{"formula": "RhCr", "sg": "Pmma", "xc": "r²SCAN+rVV10", "ΔHf [eV atom⁻¹]": 0.06}
{"formula": "Ni2CoFe", "sg": "P4/mmm", "case": "under biaxial strain of +2% in the (001) plane", "xc": "r²SCAN", "magnetization M [μB per atom]": 1.52}
{"formula": "Ag2MgSr3", "sg": "P4/mmm", "xc": "r²SCAN", "ρ0 × λ (∥ c) [10⁻¹⁶ Ω m²]": 14.85}
{"formula": "ZnAl2S4", "sg": "R-3m", "xc": "r²SCAN+D3(BJ)", "theoretical direct band gap [eV]": 2.088}